At the r2SCAN+rVV10 level, the m-HfO2(-111)-supported Bi_3 cluster (bare support) (most stable flat-lying geometry) shows a minimum Bi-Bi interatomic distance in the cluster of 2.92 Å, a minimum distance to surface O atoms of 2.21 Å, a Σq_Bader over the cluster atoms of 0.16 e, a Σm_Hirshfeld over the cluster atoms (spin only) of 0.6 μB and a metal–support adhesion energy of the whole cluster, with the free cluster held in its adsorbed shape (positive if bound) of 1.97 eV.

According to PBEsol, Bi_5 cluster on bare TaN(100) with a distorted cubic structure of the substrate (most stable flat-lying geometry) (remark: a soft, vacancy-free slab, unlike the real crystal) has a minimum Bi-Bi interatomic distance in the cluster of 2.98 Å, a minimum distance to surface Ta atoms of 2.87 Å, a Σq_Bader over the cluster atoms of -0.88 e, a Σm_Hirshfeld over the cluster atoms (spin only) of 0.0 μB and a metal–support adhesion energy of the whole cluster, with the free cluster held in its adsorbed shape (positive if bound) of 8.11 eV.